Simulation summary

Q: What does DFT-PBEsol give for the Ru-Cu-Al compound Ru2CuAl6 (space group C2/m, #12) ([010], [100] shear strain component = +1.5%) (remark: doubtful)?
A: The tangential stress is 1.998 GPa.

Task: estimate the DFT (LDA) result for titanium chromium nitride (Ti2CrN3) (space group P-3m1, #164) (remark: doubtful: it includes the strain energy of another functional's geometry).
Answer: ΔEf -1.78 eV per atom